First-principles data

[optB88-vdW on rev-vdW-DF2 geometries] clean Cu(111), ordered monolayer of the thiol C12H23F3S (R-SH → RS* + ½ H2, R = 12,12,12-trifluorododecyl), 3.04 molecules per nm², 1 per cell (remark: not checked against measurements; noisy by about 0.05 eV): WF of the uncoated surface = 5.06 eV